Computed values

When the reaction TiI4 → TiI3* + I* at a full inhibitor layer of butanethiol (bound by BuSH → C4H9S* + ½ H2; 5.6 per nm²) on bare TiN(100) (1.78 nm² cell, gas at 10 Pa) is calculated with transition-state theory on optB88-vdW//r2SCAN+rVV10 (remark: not checked against measurements; from a constrained structure, not a true saddle; its electronic state is in doubt; the inhibitors move aside, over an unknown barrier; the reference layer relaxed to a lower form; with estimated vibrations), the Arrhenius E_a of the reaction from the adsorbed state at 400 °C is 3.64 eV, the base-10 logarithm of the unimolecular rate constant from the adsorbed state in s⁻¹ at 400 °C is -15.0 and the log10 of the reactive sticking coefficient at 400 °C is -29.1.
We ran transition-state theory on optB88-vdW//r2SCAN+rVV10 on the reaction Ir(acac)3 → C15H20IrO6* + H* (by C-H scission; Ir(acac)3 = tris(acetylacetonato)iridium) at a full inhibitor layer of (dimethylamino)trimethylsilane (bound by SiMe3(NMe2) → SiC5H14N* + ½ H2; 1.9 per nm²), less one molecule per cell, on Ru (0001), bare (1.57 nm² cell, gas at 10 Pa) (remark: not checked against measurements; with estimated vibrations) and found that its Arrhenius E_a of the reaction from the adsorbed state at 250 °C is 0.07 eV, its base-10 logarithm of the unimolecular rate constant from the adsorbed state in s⁻¹ at 250 °C is 12.4, its base-10 logarithm of the reverse rate coefficient in s⁻¹ at 250 °C is 8.7 and its log10 of the reactive sticking coefficient at 250 °C is 0.0.
We ran rev-vdW-DF2//r2SCAN+rVV10 on the reaction HfCl4 → HfCl3* + Cl* at a full inhibitor layer of octylphosphonic acid (bound by OctPO3H2 → PC8H18O3* + ½ H2; 5.4 per nm²) on W (110), bare (1.48 nm² cell) (remark: not checked against measurements; includes a rearrangement of the surface; other bonds change too; the inhibitors move aside, over an unknown barrier) and found that its reaction energy with the products still adsorbed, referenced to the separated reactants is 0.10 eV.
We ran rev-vdW-DF2//r2SCAN+rVV10 on B2H6 adsorbed on H-terminated Si₀.₅Ge₀.₅(100)-(2×1) (one H per dimer atom) (1.22 nm² cell) (remark: not checked against measurements; one random arrangement of the alloy) and found that its adsorption energy for molecular (undissociated) adsorption, negative if favorable is -0.20 eV.
We ran transition-state theory on HSE06-D3(BJ)//r2SCAN+rVV10 on H2 adsorbed on O-Ru(PhEt)(Et-chd·H)* on a-HfO₂ (6.7 OH per nm²), formed by reaction of Ru(PhEt)(Et-chd) with O-H* (1.19 nm² cell) (remark: not checked against measurements; one patch of a glass that a learned potential made; the precursor's own reaction is doubtful) and found that its Arrhenius activation energy for molecular desorption (250 °C) is 0.09 eV, its log10[k_des,mol (s⁻¹)] at 150 °C is 12.3, its log10[k_des,mol (s⁻¹)] at 250 °C is 12.5, its log10[k_des,mol (s⁻¹)] at 350 °C is 12.6 and its log10[k_des,mol (s⁻¹)] at 450 °C is 12.7.
When the reaction AlHMe2 → AlC2H6* + H* (AlHMe2 = hydridodimethylaluminium) at a full inhibitor layer of (dimethylamino)trimethylsilane (bound by SiMe3(NMe2) + H* → SiC3H9* + C2H7N; 2.8 per nm²) on amorphous SiO₂ with 4.1 OH/nm² (1.45 nm² cell) is calculated with r2SCAN+rVV10 (remark: one patch of a glass that a learned potential made; the slab has a lower form), the partial charge of the reacting Si atom at the transition state from Bader analysis is 3.26 e, the partial charge of the reacting O atom at the transition state from Bader analysis is -1.69 e, the partial charge of the reacting Al atom at the transition state from Bader analysis is 2.43 e and the partial charge of the reacting H atom at the transition state from Bader analysis is -0.74 e.
When the reaction Hf(OiPr)4 → Hf(OiPr)3* + OiPr* (Hf(OiPr)4 = tetraisopropoxohafnium) on bare cubic-phase TaN(100) with a distortion (1.54 nm² cell, gas at 10 Pa) is calculated with transition-state theory on r2SCAN+rVV10 (remark: this method missed its lab check on sticking probabilities; a structure isn't fully relaxed; the ideal slab's distortion is peculiar to this cell; with estimated vibrations), the log10(A / s⁻¹) for the reaction from the adsorbed state at 250 °C is 12.5 and the base-10 logarithm of the unimolecular rate constant from the adsorbed state in s⁻¹ at 250 °C is -4.4.
When the initial uptake of SiCl4 with no inhibitor on bare Si0.5Ge0.5(100), with buckled dimers (p(2×2)) versus amorphous SiO2 with 4.1 OH per nm² (precursor at 10 Pa) is calculated with transition-state theory on optB88-vdW//r2SCAN+rVV10 (no better than guessing on published processes) (remark: r2SCAN+rVV10 missed its lab check on sticking probabilities; first steps on ideal surfaces, not a film's selectivity; one patch of a glass that a learned potential made; the reference surface relaxed to a lower form; the slab has a lower form; this approach missed its lab check on selectivity; uptake on bare SiGe is rough), the log10 of the uptake rate on bare SiGe over that on SiO2 (500 °C) is 3.8.
When the reaction Ru(dmbd)(CO)3 → Ru(dmbd)(CO)2* + CO* (Ru(dmbd)(CO)3 = tricarbonyl(2,3-dimethylbutadiene)ruthenium) on clean NiSi(010) facet (space group No. 62 in the Pnma setting, shortest lattice vector b) (1.13 nm² cell) is calculated with rev-vdW-DF2//r2SCAN+rVV10 (remark: r2SCAN+rVV10 missed its lab check on barriers; a lower, reacted state exists; includes a rearrangement of the surface; the slab has a lower form), the activation barrier from the adsorbed state is 0.40 eV.
When H2O adsorbed on a full inhibitor layer of isopropanol (bound by iPrOH → C3H7O* + ½ H2; 3.4 per nm²) on Cu (111), bare (1.48 nm² cell) is calculated with r2SCAN+rVV10 (remark: this method missed its lab check on layers' densities and losses), the adsorption energy for molecular (undissociated) adsorption, negative if favorable is -0.39 eV.
We ran ωB97M-V//r2SCAN+rVV10 on the reaction O-H* + SiHCl3 → O-SiCl3* + H2 on amorphous Al₂O₃ with 7.2 OH/nm² (1.11 nm² cell) (remark: r2SCAN+rVV10 missed its lab check on barriers; a higher saddle may lie on the way; one patch of a glass that a learned potential made; other bonds change too; the slab has a lower form) and found that its apparent activation energy relative to the separated reactants is -0.19 eV.
We ran transition-state theory on optB88-vdW//r2SCAN+rVV10 (no better than guessing on published processes) on the initial uptake of MoOCl4 with no inhibitor on TiN(111), with a full layer of F in the places of the next N versus amorphous SiO2 with 4.1 OH per nm² (precursor at 10 Pa) (remark: r2SCAN+rVV10 missed its lab check on sticking probabilities; first steps on ideal surfaces, not a film's selectivity; one patch of a glass that a learned potential made; the slab has a lower form; this approach missed its lab check on selectivity) and found that its log10 of the uptake rate on F-covered TiN over that on SiO2 (250 °C) is 0.1 and its log10 of the uptake rate on F-covered TiN over that on SiO2 (400 °C) is -0.2.
We ran rev-vdW-DF2//r2SCAN+rVV10 on bis(ethylcyclopentadienyl)ruthenium adsorbed on a full inhibitor layer of (3-aminopropyl)triethoxysilane (bound by APTES → SiC9H22NO3* + H*; 1.7 per nm²), less one molecule per cell, on amorphous Si3N4 with 4.3 NH2 and 4.3 NH per nm² (1.16 nm² cell) (remark: not checked against measurements; one patch of a glass that a learned potential made; the slab has a lower form) and found that its adsorption energy for molecular (undissociated) adsorption, negative if favorable is -1.07 eV.
When a full inhibitor layer of ethanol (bound by EtOH + OH* → C2H5O* + H2O) on wurtzite-structure (B4) CoO(0001) with 5.7 bridging OH per nm², standing in for the native oxide of cobalt (1.40 nm² cell, 5.7 molecules per nm²) is calculated with HSE06-D3(BJ)//r2SCAN+rVV10 (remark: r2SCAN+rVV10 missed its lab check on layers' densities and losses), the mean reaction energy per molecule is -0.03 eV.
We ran transition-state theory on rev-vdW-DF2//r2SCAN+rVV10 on the reaction MoO2Cl2 → MoO2Cl2* (between the inhibitors) at a full inhibitor layer of hexanethiol (bound by HexSH → C6H13S* + ½ H2; 5.9 per nm²) on Mo (110), bare (1.54 nm² cell, gas at 10 Pa) (remark: not checked against measurements; from a constrained structure, not a true saddle; other bonds change too; the inhibitors move aside, over an unknown barrier; the top may be a constrained point on the way into the layer; with estimated vibrations) and found that its base-10 logarithm of the per-site net rate in s⁻¹ at 250 °C, assuming no competing reactions is -17.4, its base-10 logarithm of the per-site net rate in s⁻¹ at 400 °C, assuming no competing reactions is -13.6 and its base-10 logarithm of the per-site net rate in s⁻¹ at 550 °C, assuming no competing reactions is -11.2.
We ran optB88-vdW//r2SCAN+rVV10 on the reaction MoH2(C5H5)* + H2 → MoH3* + CpH on Si(100)-(2×1), with one H on each dimer atom, carrying the product of Si-H* + MoCp2H2 → Si-MoH2(C5H5)* + CpH (1.18 nm² cell) (remark: not checked against measurements; a barrierless path may exist; a higher saddle may lie on the way; the precursor's own reaction is doubtful; the saddle covers only part of the step) and found that its activation barrier from the adsorbed state is 1.41 eV and its apparent activation energy relative to the separated reactants is 1.34 eV.